Calculated properties

* alpha-quartz O2Si (P3221), Cu_Si, charge 0, spin 3/2, about C2 symmetry, nucleus: O with 2 Si at 1.61 Å, 4.25 Å from the atom with the most spin, mean of 2 alike: PBEsol on HSE06 geometries isotropic part of the ¹⁷O hyperfine tensor -3.04 MHz, axial component of the ¹⁷O hyperfine tensor, (A∥ − A_iso)/2 -1.14 MHz, electric quadrupole interaction constant eQV_zz/h of O-17 -5.03 MHz, atomic spin population (Voronoi partitioning) 0.022 electrons